InNbSe2Te2 in P2/m / rev-vdW-DF2 (remark: doubtful: the average over energy may be far from the value at the Fermi level itself, and can even change the other way) / density of electronic states g(E) within roughly 0.4 eV on either side of the Fermi level: 0.443 states/eV per atom
rock-salt SnSb in Fm-3m, (001) surface plane, t_film = 6.1 Å / DFT (PBEsol) / average nearest-neighbor distance ⟨d_NN⟩: 2.915 Å / geometric slab thickness excluding atomic radii: 3.573 Å / shortest interatomic distance: 2.915 Å
AgGa2 in P4/mmm, neutral point defect V_Ga, in the gallium-rich limit, using a cell of 24 atoms / DFT-LDA (remark: doubtful: it includes the strain energy of another functional's geometry) / E_f: 1.09 eV
NbGe2 in P6222 / DFT (PBE) / mass per unit volume: 8.040 g cm⁻³ / average nearest-neighbor distance ⟨d_NN⟩: 2.686 Å / unit-cell parameter a: 5.000 Å / cell length c: 6.817 Å / avg. distance from Nb to its 10 NNs: 2.811 Å; vs observed: density = 8.295 g/cm³ (CrSi2 type, X-ray density), a = 4.96, c = 6.77 Å (hexagonal)
marcasite FeTe2, neutral point defect V_Fe, simulation box of 24 atoms / DFT (PBEsol) / density of electronic states g(E) within roughly 0.4 eV on either side of the Fermi level: 0.537 states/eV per atom
ZrTiPt2Si2 in Pmn2_1, point defect Ge_Si (next to 4 Pt, 3 Ti and 2 Zr), sublattice concentration 1/8 / DFT (PBE) / theoretical occupied-unoccupied gap: 0.000 eV
TaVO5 in Pmn2_1, (100) surface plane, t_film = 9.4 Å / r2SCAN meta-GGA / γ_surf: 0.73 J/m2
CoAl, slab model of the (001) surface, thickness ≈ 12 Å, indices referred to the ordered cell / optB86b-vdW / density of electronic states g(E) within roughly 0.2 eV on either side of the Fermi level: 0.870 states/eV per atom / degree of spin polarisation around E_F: -21.29 % / max. atomic spin moment m_s: 0.462 Bohr magnetons
SiGe in Pmma, (001) surface plane, H-terminated 11.2 Å slab / DFT (PBEsol) / ionization potential (IP): 4.79 eV
Bi2SSe2 in R-3m, isolated sheet, 2 layers thick / r²SCAN+rVV10 / electron affinity: 5.08 eV
BaCaSi4 in C222_1, (110) surface plane, t_film = 19.5 Å / PBE+D3(BJ) (remark: doubtful: it includes the strain energy of another functional's geometry) / γ_surf: 0.91 J/m2
KNaH2, slab model of the (110) surface, ≈10-Å-thick layer, film plane {100} in the underlying cubic frame, outermost K exchanged for Tl / LAK / electron affinity: 1.51 eV
Li2SiGeO5 in Cc / WC / electron effective mass: 0.57 m_e
TaSiC2 in P63mc, N substituting for C (3-fold site), 25% N / DFT (PBEsol) / density of electronic states g(E) within roughly 0.4 eV on either side of the Fermi level: 0.367 states/eV per atom
Ru3Pt in Imm2 / DFT (PBEsol) / density of electronic states g(E) within roughly 0.2 eV on either side of the Fermi level: 1.060 states/eV per atom / Fermi velocity averaged over the Fermi surface: 3.959 10⁵ m/s
In2TeSe in R3m, isolated sheet, layer number N = 1 / PBE+D4 / theoretical band-gap energy: 1.16 eV
GeBi3SbTe7 in P3m1, neutral point defect Te_i, 36-atom supercell, referenced to the pure elements / DFT (PBEsol) (remark: doubtful: it includes the strain energy of another functional's geometry) / E_f: 1.20 eV
TiGeSi2O8 in Immm, neutral point defect V_O (next to 2 Si and 1 Ti), 36-atom supercell, referenced to the pure elements / MACE-MPA-0 (machine-learned potential) / E_f: 4.82 eV
chalcopyrite ZnSnSb2, (110) surface plane, t_film = 8.8 Å / DFT-LDA / γ_surf: 0.63 J/m2
NiAl, (110) film, about 12 Å thick, with Pt for the outermost Al / DFT (PBE) / electron work function: 5.14 eV
AgCu2AuSn2 in I4mm / DFT (PBE) / average volume per atom: 18.9 Å³ per atom
CaCdBiF in P4/nmm, Se substituting for Bi, 1 in 8 / r2SCAN meta-GGA / density of electronic states g(E) within roughly 0.4 eV on either side of the Fermi level: 0.113 states/eV per atom
ZrP2 in Pnma, (010) surface plane, t_film = 3.5 Å / DFT-LDA / theoretical band-gap energy: 0.00 eV
PdNiBiSb in P3m1 / DFT (PBE) / average volume per atom: 20.5 Å³ per atom